First-principles data

compound; system; functional; remark; result
gaseous Al(CH3CH(CH3)O)(C2H5)2; 10 Pa mixed with 100 Pa of N₂; unimolecular rate theory on r2SCAN-D4//PBE0-D3(BJ); the same calculation in ωB97M-V missed its lab check on main-group rates; "decadic logarithm of the overall unimolecular decomposition rate by single-step reactions, in s⁻¹, at 100 °C -6.3; decadic logarithm of the overall unimolecular decomposition rate by single-step reactions, in s⁻¹, at 200 °C -2.1; decadic logarithm of the overall unimolecular decomposition rate by single-step reactions, in s⁻¹, at 300 °C 0.6; decadic logarithm of the overall unimolecular decomposition rate by single-step reactions, in s⁻¹, at 400 °C 2.5; temperature at which the total single-step unimolecular decomposition rate constant reaches 0.01 s⁻¹ 205 °C"
gaseous CH3CH(CH3)OH; 10 Pa in 100 Pa of N2; unimolecular rate theory on ωB97M(2)//PBE0-D3(BJ); the same calculation in ωB97M-V missed its lab check on main-group rates; "decadic logarithm of the overall unimolecular decomposition rate by single-step reactions, in s⁻¹, at 100 °C -24.7; decadic logarithm of the overall unimolecular decomposition rate by single-step reactions, in s⁻¹, at 200 °C -16.6; decadic logarithm of the overall unimolecular decomposition rate by single-step reactions, in s⁻¹, at 300 °C -11.3; decadic logarithm of the overall unimolecular decomposition rate by single-step reactions, in s⁻¹, at 400 °C -7.6; temperature at which the total single-step unimolecular decomposition rate constant reaches 0.01 s⁻¹ 620 °C"
gaseous Al(N(CH3)2)2(CH3O); 10 Pa mixed with 100 Pa of N₂; unimolecular rate theory on CCSD(T)//PBE0-D3(BJ); the same calculation in ωB97M-V missed its lab check on main-group rates; "decadic logarithm of the overall unimolecular decomposition rate by single-step reactions, in s⁻¹, at 100 °C -12.5; decadic logarithm of the overall unimolecular decomposition rate by single-step reactions, in s⁻¹, at 200 °C -7.1; decadic logarithm of the overall unimolecular decomposition rate by single-step reactions, in s⁻¹, at 300 °C -3.6; decadic logarithm of the overall unimolecular decomposition rate by single-step reactions, in s⁻¹, at 400 °C -1.1; temperature at which the total single-step unimolecular decomposition rate constant reaches 0.01 s⁻¹ 360 °C"
gaseous AlH3; 10 Pa mixed with 100 Pa of N₂; unimolecular rate theory on PBE0-D3(BJ); the same calculation in ωB97M-V missed its lab check on main-group rates; "decadic logarithm of the overall unimolecular decomposition rate by single-step reactions, in s⁻¹, at 100 °C -24.3; decadic logarithm of the overall unimolecular decomposition rate by single-step reactions, in s⁻¹, at 200 °C -16.9; decadic logarithm of the overall unimolecular decomposition rate by single-step reactions, in s⁻¹, at 300 °C -12.1; decadic logarithm of the overall unimolecular decomposition rate by single-step reactions, in s⁻¹, at 400 °C -8.8; temperature at which the total single-step unimolecular decomposition rate constant reaches 0.01 s⁻¹ 775 °C"
gaseous Al(CH3CH(CH2)CH3)I2; 10 Pa mixed with 100 Pa of N₂; unimolecular rate theory on ωB97M-V//PBE0-D3(BJ); this method missed its lab check on main-group rates; "decadic logarithm of the overall unimolecular decomposition rate by single-step reactions, in s⁻¹, at 100 °C -3.5; decadic logarithm of the overall unimolecular decomposition rate by single-step reactions, in s⁻¹, at 200 °C -0.1; decadic logarithm of the overall unimolecular decomposition rate by single-step reactions, in s⁻¹, at 300 °C 2.1; decadic logarithm of the overall unimolecular decomposition rate by single-step reactions, in s⁻¹, at 400 °C 3.7; temperature at which the total single-step unimolecular decomposition rate constant reaches 0.01 s⁻¹ 140 °C"
gaseous CHF3; 10 Pa mixed with 100 Pa of N₂; unimolecular rate theory on ωB97M-V//PBE0-D3(BJ); this method missed its lab check on main-group rates; "decadic logarithm of the overall unimolecular decomposition rate by single-step reactions, in s⁻¹, at 100 °C -28.3; decadic logarithm of the overall unimolecular decomposition rate by single-step reactions, in s⁻¹, at 200 °C -19.6; decadic logarithm of the overall unimolecular decomposition rate by single-step reactions, in s⁻¹, at 300 °C -14.0; decadic logarithm of the overall unimolecular decomposition rate by single-step reactions, in s⁻¹, at 400 °C -10.1"
gaseous AlHBr2; 10 Pa mixed with 100 Pa of N₂; unimolecular rate theory on ωB97M(2)//PBE0-D3(BJ); the same calculation in ωB97M-V missed its lab check on main-group rates; "decadic logarithm of the overall unimolecular decomposition rate by single-step reactions, in s⁻¹, at 100 °C -26.3; decadic logarithm of the overall unimolecular decomposition rate by single-step reactions, in s⁻¹, at 200 °C -18.3; decadic logarithm of the overall unimolecular decomposition rate by single-step reactions, in s⁻¹, at 300 °C -13.1; decadic logarithm of the overall unimolecular decomposition rate by single-step reactions, in s⁻¹, at 400 °C -9.6"
gaseous Ta(CH3O)5; 10 Pa in 100 Pa of N2; unimolecular rate theory on ωB97M-V//PBE0-D3(BJ); "this method missed its lab check on main-group rates; faster routes may be missing"; "decadic logarithm of the overall unimolecular decomposition rate by single-step reactions, in s⁻¹, at 100 °C -18.4; decadic logarithm of the overall unimolecular decomposition rate by single-step reactions, in s⁻¹, at 200 °C -10.2; decadic logarithm of the overall unimolecular decomposition rate by single-step reactions, in s⁻¹, at 300 °C -5.4; decadic logarithm of the overall unimolecular decomposition rate by single-step reactions, in s⁻¹, at 400 °C -2.7; temperature at which the total single-step unimolecular decomposition rate constant reaches 0.01 s⁻¹ 430 °C"
gaseous cyclo[CH2CH2CH2CHCH]; 10 Pa in 100 Pa of N2; unimolecular rate theory on CCSD(T)//PBE0-D3(BJ); "the same calculation in ωB97M-V missed its lab check on main-group rates; faster routes may be missing"; "decadic logarithm of the overall unimolecular decomposition rate by single-step reactions, in s⁻¹, at 100 °C -21.9; decadic logarithm of the overall unimolecular decomposition rate by single-step reactions, in s⁻¹, at 200 °C -14.6; decadic logarithm of the overall unimolecular decomposition rate by single-step reactions, in s⁻¹, at 300 °C -9.8; decadic logarithm of the overall unimolecular decomposition rate by single-step reactions, in s⁻¹, at 400 °C -6.4; temperature at which the total single-step unimolecular decomposition rate constant reaches 0.01 s⁻¹ 595 °C"
gaseous SiH2(CH3)2; 10 Pa mixed with 100 Pa of N₂; unimolecular rate theory on CCSD(T)//PBE0-D3(BJ); "the same calculation in ωB97M-V missed its lab check on main-group rates; faster routes may be missing"; "decadic logarithm of the overall unimolecular decomposition rate by single-step reactions, in s⁻¹, at 100 °C -25.5; decadic logarithm of the overall unimolecular decomposition rate by single-step reactions, in s⁻¹, at 200 °C -17.2; decadic logarithm of the overall unimolecular decomposition rate by single-step reactions, in s⁻¹, at 300 °C -11.8; decadic logarithm of the overall unimolecular decomposition rate by single-step reactions, in s⁻¹, at 400 °C -8.0; temperature at which the total single-step unimolecular decomposition rate constant reaches 0.01 s⁻¹ 645 °C"
gaseous Al(CH2CHCH2)I2; 10 Pa in 100 Pa of N2; unimolecular rate theory on ωB97M-V//PBE0-D3(BJ); this method missed its lab check on main-group rates; "decadic logarithm of the overall unimolecular decomposition rate by single-step reactions, in s⁻¹, at 100 °C -13.4; decadic logarithm of the overall unimolecular decomposition rate by single-step reactions, in s⁻¹, at 200 °C -7.8; decadic logarithm of the overall unimolecular decomposition rate by single-step reactions, in s⁻¹, at 300 °C -4.1; decadic logarithm of the overall unimolecular decomposition rate by single-step reactions, in s⁻¹, at 400 °C -1.5; temperature at which the total single-step unimolecular decomposition rate constant reaches 0.01 s⁻¹ 380 °C"
gaseous Al(N(CH3)2)2I; 10 Pa mixed with 100 Pa of N₂; unimolecular rate theory on ωB97M-V//PBE0-D3(BJ); this method missed its lab check on main-group rates; "decadic logarithm of the overall unimolecular decomposition rate by single-step reactions, in s⁻¹, at 100 °C -11.1; decadic logarithm of the overall unimolecular decomposition rate by single-step reactions, in s⁻¹, at 200 °C -5.9; decadic logarithm of the overall unimolecular decomposition rate by single-step reactions, in s⁻¹, at 300 °C -2.5; decadic logarithm of the overall unimolecular decomposition rate by single-step reactions, in s⁻¹, at 400 °C -0.1; temperature at which the total single-step unimolecular decomposition rate constant reaches 0.01 s⁻¹ 320 °C"
gaseous Al(N(CH3)2)(CH3)2; 10 Pa mixed with 100 Pa of N₂; unimolecular rate theory on ωB97M-V//PBE0-D3(BJ); this method missed its lab check on main-group rates; "decadic logarithm of the overall unimolecular decomposition rate by single-step reactions, in s⁻¹, at 100 °C -10.1; decadic logarithm of the overall unimolecular decomposition rate by single-step reactions, in s⁻¹, at 200 °C -5.1; decadic logarithm of the overall unimolecular decomposition rate by single-step reactions, in s⁻¹, at 300 °C -1.9; decadic logarithm of the overall unimolecular decomposition rate by single-step reactions, in s⁻¹, at 400 °C 0.4; temperature at which the total single-step unimolecular decomposition rate constant reaches 0.01 s⁻¹ 295 °C"
gaseous AlH2(N(CH3)2); 10 Pa mixed with 100 Pa of N₂; unimolecular rate theory on PBE0-D3(BJ); the same calculation in ωB97M-V missed its lab check on main-group rates; "decadic logarithm of the overall unimolecular decomposition rate by single-step reactions, in s⁻¹, at 100 °C -10.1; decadic logarithm of the overall unimolecular decomposition rate by single-step reactions, in s⁻¹, at 200 °C -4.4; decadic logarithm of the overall unimolecular decomposition rate by single-step reactions, in s⁻¹, at 300 °C -1.0; decadic logarithm of the overall unimolecular decomposition rate by single-step reactions, in s⁻¹, at 400 °C 1.1; temperature at which the total single-step unimolecular decomposition rate constant reaches 0.01 s⁻¹ 265 °C"
gaseous AlH(N(CH3)2)2; 10 Pa in 100 Pa of N2; unimolecular rate theory on ωB97M(2)//PBE0-D3(BJ); the same calculation in ωB97M-V missed its lab check on main-group rates; "decadic logarithm of the overall unimolecular decomposition rate by single-step reactions, in s⁻¹, at 100 °C -12.6; decadic logarithm of the overall unimolecular decomposition rate by single-step reactions, in s⁻¹, at 200 °C -7.1; decadic logarithm of the overall unimolecular decomposition rate by single-step reactions, in s⁻¹, at 300 °C -3.5; decadic logarithm of the overall unimolecular decomposition rate by single-step reactions, in s⁻¹, at 400 °C -1.0; temperature at which the total single-step unimolecular decomposition rate constant reaches 0.01 s⁻¹ 355 °C"
gaseous Al(CH3CH(CH3)O)(N(CH3)2)2; 10 Pa mixed with 100 Pa of N₂; unimolecular rate theory on CCSD(T)//PBE0-D3(BJ); the same calculation in ωB97M-V missed its lab check on main-group rates; "decadic logarithm of the overall unimolecular decomposition rate by single-step reactions, in s⁻¹, at 100 °C -9.6; decadic logarithm of the overall unimolecular decomposition rate by single-step reactions, in s⁻¹, at 200 °C -4.8; decadic logarithm of the overall unimolecular decomposition rate by single-step reactions, in s⁻¹, at 300 °C -1.5; decadic logarithm of the overall unimolecular decomposition rate by single-step reactions, in s⁻¹, at 400 °C 0.7; temperature at which the total single-step unimolecular decomposition rate constant reaches 0.01 s⁻¹ 285 °C"
gaseous AlH2(Me-amd); 10 Pa in 100 Pa of N2, Me-amd: N,N'-dimethylacetamidinate; unimolecular rate theory on r2SCAN-D4//PBE0-D3(BJ); the same calculation in ωB97M-V missed its lab check on main-group rates; "decadic logarithm of the overall unimolecular decomposition rate by single-step reactions, in s⁻¹, at 100 °C -16.3; decadic logarithm of the overall unimolecular decomposition rate by single-step reactions, in s⁻¹, at 200 °C -10.4; decadic logarithm of the overall unimolecular decomposition rate by single-step reactions, in s⁻¹, at 300 °C -6.5; decadic logarithm of the overall unimolecular decomposition rate by single-step reactions, in s⁻¹, at 400 °C -3.7; temperature at which the total single-step unimolecular decomposition rate constant reaches 0.01 s⁻¹ 475 °C"
gaseous Al(C2H5)2I; 10 Pa mixed with 100 Pa of N₂; unimolecular rate theory on ωB97M-V//PBE0-D3(BJ); this method missed its lab check on main-group rates; "decadic logarithm of the overall unimolecular decomposition rate by single-step reactions, in s⁻¹, at 100 °C -6.9; decadic logarithm of the overall unimolecular decomposition rate by single-step reactions, in s⁻¹, at 200 °C -2.7; decadic logarithm of the overall unimolecular decomposition rate by single-step reactions, in s⁻¹, at 300 °C 0.1; decadic logarithm of the overall unimolecular decomposition rate by single-step reactions, in s⁻¹, at 400 °C 2.1; temperature at which the total single-step unimolecular decomposition rate constant reaches 0.01 s⁻¹ 220 °C"